## SrCo2V2O8 (strontium cobalt vanadium oxide) in I41cd, temperature: 300 K
r²SCAN+U results
lattice thermal conductivity within one 100 nm grain (a): 1.4 W/(m K)
lattice thermal conductivity within one 100 nm grain (b): 1.4 W/(m K)
lattice thermal conductivity within one 100 nm grain (c): 1.8 W/(m K)

## Ba2Ca(BO3)2 in R-3m, temperature: 300 K
r²SCAN results
lattice thermal conductivity within one 100 nm grain (a): 1.3 W/(m K)
lattice thermal conductivity within one 100 nm grain (b): 1.3 W/(m K)
lattice thermal conductivity within one 100 nm grain (c): 0.91 W/(m K)

## Mg2HgZnSe4 in I-42m, at 300 K
r²SCAN+rVV10 results
lattice thermal conductivity within one 100 nm grain (a): 1.6 W/(m K)
lattice thermal conductivity within one 100 nm grain (b): 1.6 W/(m K)
lattice thermal conductivity within one 100 nm grain (c): 1.1 W/(m K)

## SrAl2S4 in Cccm, at 600 K
r²SCAN results
lattice thermal conductivity within one 100 nm grain (a): 3.5 W/(m K)
lattice thermal conductivity within one 100 nm grain (b): 1.0 W/(m K)
lattice thermal conductivity within one 100 nm grain (c): 0.94 W/(m K)